Calculated properties

wurtzite AlN (P63mc), Be on Al's site / HSE06 / distance from the Be atom to its nearest neighbour, N (charge 0) 1.71 Å / displacement of the Be atom from the lattice site (charge 0) 0.42 Å
cubic BN, Be-for-B substitution / DD-RSH-CAM / distance from the Be atom to its nearest neighbour, N (charge 0) 1.61 Å / displacement of the Be atom from the lattice site (charge 0) 0.12 Å / distance from the Be atom to its nearest neighbour, N (charge -1) 1.64 Å / displacement of the Be atom from the lattice site (charge -1) 0.00 Å